DFT results

CH2NH adsorbed on Si/Ti-terminated C54-TiSi2(131) (axes a < b < c) | detailed balance with unit sticking on r2SCAN+rVV10//rev-vdW-DF2 (remark: the same calculation in rev-vdW-DF2 missed its lab check on binding energies) | common logarithm of the desorption rate coefficient k_des in s⁻¹ at 200 °C: -7.1 | common logarithm of the desorption rate coefficient k_des in s⁻¹ at 300 °C: -2.8 | common logarithm of the desorption rate coefficient k_des in s⁻¹ at 400 °C: 0.3
adsorbed AlCl3 on Al-terminated θ-CuAl2(001) | detailed balance with unit sticking on optB88-vdW//rev-vdW-DF2 (remark: the same calculation in rev-vdW-DF2 missed its lab check on binding energies) | common logarithm of the desorption rate coefficient k_des in s⁻¹ at 200 °C: -3.4 | common logarithm of the desorption rate coefficient k_des in s⁻¹ at 300 °C: -0.1 | common logarithm of the desorption rate coefficient k_des in s⁻¹ at 400 °C: 2.3
CH4 on Mo(110) | detailed balance with unit sticking on r2SCAN+rVV10//rev-vdW-DF2 (remark: the same calculation in rev-vdW-DF2 missed its lab check on binding energies) | common logarithm of the desorption rate coefficient k_des in s⁻¹ at 200 °C: 10.8 | common logarithm of the desorption rate coefficient k_des in s⁻¹ at 300 °C: 10.9 | common logarithm of the desorption rate coefficient k_des in s⁻¹ at 400 °C: 10.9
AlHI2 adsorbate on the Al/Sc-terminated Al3Sc(111) facet | detailed balance with unit sticking on rev-vdW-DF2 (remark: this method missed its lab check on binding energies; some starts fell apart, so it may be short-lived) | common logarithm of the desorption rate coefficient k_des in s⁻¹ at 200 °C: -6.3 | common logarithm of the desorption rate coefficient k_des in s⁻¹ at 300 °C: -2.3 | common logarithm of the desorption rate coefficient k_des in s⁻¹ at 400 °C: 0.4
SiCl2 adsorbed on Si-terminated PtSi(011) (axes b < a < c) | detailed balance with unit sticking on optB88-vdW//rev-vdW-DF2 (remark: the same calculation in rev-vdW-DF2 missed its lab check on binding energies) | common logarithm of the desorption rate coefficient k_des in s⁻¹ at 200 °C: -4.5 | common logarithm of the desorption rate coefficient k_des in s⁻¹ at 300 °C: -0.7 | common logarithm of the desorption rate coefficient k_des in s⁻¹ at 400 °C: 1.8
CH3CH2CH3 adsorbed on Si-terminated NiSi2(111) | detailed balance with unit sticking on rev-vdW-DF2 (remark: this method missed its lab check on binding energies) | common logarithm of the desorption rate coefficient k_des in s⁻¹ at 200 °C: 12.6 | common logarithm of the desorption rate coefficient k_des in s⁻¹ at 300 °C: 12.9 | common logarithm of the desorption rate coefficient k_des in s⁻¹ at 400 °C: 13.2
Al(C2H5)2Cl adsorbate on the Al/Ir-terminated IrAl(110) facet | detailed balance with unit sticking on optB88-vdW//rev-vdW-DF2 (remark: the same calculation in rev-vdW-DF2 missed its lab check on binding energies) | common logarithm of the desorption rate coefficient k_des in s⁻¹ at 200 °C: -2.4 | common logarithm of the desorption rate coefficient k_des in s⁻¹ at 300 °C: 1.3 | common logarithm of the desorption rate coefficient k_des in s⁻¹ at 400 °C: 3.9
CH3CHCHC(CH3)O adsorbed on Co/Si-terminated CoSi(100) | detailed balance with unit sticking on optB88-vdW//rev-vdW-DF2 (remark: the same calculation in rev-vdW-DF2 missed its lab check on binding energies) | common logarithm of the desorption rate coefficient k_des in s⁻¹ at 200 °C: -3.6 | common logarithm of the desorption rate coefficient k_des in s⁻¹ at 300 °C: 0.4 | common logarithm of the desorption rate coefficient k_des in s⁻¹ at 400 °C: 3.1
MoOI/Mo3Si(110) (Si-terminated) | detailed balance with unit sticking on RPBE//rev-vdW-DF2 (remark: the same calculation in rev-vdW-DF2 missed its lab check on binding energies) | common logarithm of the desorption rate coefficient k_des in s⁻¹ at 200 °C: -22.8 | common logarithm of the desorption rate coefficient k_des in s⁻¹ at 300 °C: -15.6 | common logarithm of the desorption rate coefficient k_des in s⁻¹ at 400 °C: -10.6
Ir(EtCp)(chd) adsorbed on Ir(211), chd: 1,3-cyclohexadiene | detailed balance with unit sticking on optB88-vdW//rev-vdW-DF2 (remark: the same calculation in rev-vdW-DF2 missed its lab check on binding energies) | common logarithm of the desorption rate coefficient k_des in s⁻¹ at 200 °C: -32.5 | common logarithm of the desorption rate coefficient k_des in s⁻¹ at 300 °C: -23.4 | common logarithm of the desorption rate coefficient k_des in s⁻¹ at 400 °C: -17.1
(C5H5)Al(N(CH3)2)2 adsorbed on NiAl(110) with mixed Al/Ni termination | detailed balance with unit sticking on optB88-vdW//rev-vdW-DF2 (remark: the same calculation in rev-vdW-DF2 missed its lab check on binding energies) | common logarithm of the desorption rate coefficient k_des in s⁻¹ at 200 °C: -5.9 | common logarithm of the desorption rate coefficient k_des in s⁻¹ at 300 °C: -1.3 | common logarithm of the desorption rate coefficient k_des in s⁻¹ at 400 °C: 2.0
C6H6 adsorbed on Ni(111) | detailed balance with unit sticking on r2SCAN+rVV10//rev-vdW-DF2 (remark: the same calculation in rev-vdW-DF2 missed its lab check on binding energies) | common logarithm of the desorption rate coefficient k_des in s⁻¹ at 200 °C: -3.1 | common logarithm of the desorption rate coefficient k_des in s⁻¹ at 300 °C: 0.4 | common logarithm of the desorption rate coefficient k_des in s⁻¹ at 400 °C: 2.8
Al(CH3CH(CH2)CH3)2(iPr-amd) adsorbed on Al/Co-terminated CoAl(110), iPr-amd: N,N'-diisopropylacetamidinate | detailed balance with unit sticking on r2SCAN+rVV10//rev-vdW-DF2 (remark: the same calculation in rev-vdW-DF2 missed its lab check on binding energies; the slab's lower magnetic state isn't used) | common logarithm of the desorption rate coefficient k_des in s⁻¹ at 200 °C: 1.8 | common logarithm of the desorption rate coefficient k_des in s⁻¹ at 300 °C: 5.3 | common logarithm of the desorption rate coefficient k_des in s⁻¹ at 400 °C: 7.8
HCN adsorbed on W(110) | detailed balance with unit sticking on r2SCAN+rVV10//rev-vdW-DF2 (remark: the same calculation in rev-vdW-DF2 missed its lab check on binding energies) | common logarithm of the desorption rate coefficient k_des in s⁻¹ at 200 °C: -25.6 | common logarithm of the desorption rate coefficient k_des in s⁻¹ at 300 °C: -18.1 | common logarithm of the desorption rate coefficient k_des in s⁻¹ at 400 °C: -12.9
SiClI3/CoSi2(111) (Si-terminated) | detailed balance with unit sticking on r2SCAN+rVV10//rev-vdW-DF2 (remark: the same calculation in rev-vdW-DF2 missed its lab check on binding energies) | common logarithm of the desorption rate coefficient k_des in s⁻¹ at 200 °C: 10.8 | common logarithm of the desorption rate coefficient k_des in s⁻¹ at 300 °C: 11.8 | common logarithm of the desorption rate coefficient k_des in s⁻¹ at 400 °C: 12.6
SiI2 adsorbed on δ-Ni2Si(100) (b < a < c setting) with Ni termination | detailed balance with unit sticking on optB88-vdW//rev-vdW-DF2 (remark: the same calculation in rev-vdW-DF2 missed its lab check on binding energies; a bond is so stretched that an adsorbate may be little more than its pieces) | common logarithm of the desorption rate coefficient k_des in s⁻¹ at 200 °C: -19.1 | common logarithm of the desorption rate coefficient k_des in s⁻¹ at 300 °C: -12.8 | common logarithm of the desorption rate coefficient k_des in s⁻¹ at 400 °C: -8.4